Computed values

| formula | symmetry | system | functional | remark | result | observed |
|---|---|---|---|---|---|---|
| Zr6FeNi | I4/mmm | - | WC | - | computed VBM–CBM gap 0.0 eV | - |
| Sr3Y2MoO9 | P-3m1 | - | GGA-PBEsol | doubtful: two programs disagree under PBEsol | reciprocal of the direction-averaged inverse hole effective mass 1.323 mₑ | - |
| LaPd2SbAs | P4/nmm | - | GGA-PBEsol | - | formation energy per atom -1.0 eV/atom | - |
| Sc6FeAg2 | Amm2 | +0.8% biaxial strain in the (010) plane | MACE-MPA-0 (machine-learned potential) | - | cell volume per atom 21 Å^3/atom | - |
| rock-salt InN | - | - | r²SCAN | - | c44 134.4 GPa; νH 0.254; polycrystalline longitudinal sound velocity 6.264 km/s; isotropic aggregate VS 3.597 km/s; elastic Debye temperature θD 510.3 K | InN (P63mc): Debye temperature 660 K (298 K) |
| Ce2Pd4CuGa3 | P-4m2 | - | GGA-PBEsol | - | cell volume per atom 18 Å^3/atom | - |
| Mg7Zn | P-6m2 | - | HSE12s | - | computed VBM–CBM gap 0.0 eV | - |
| Ba2FeTaO6 | P4/mmm | - | HSE | not the ground state | magnetic moment 0.5 μB/atom | - |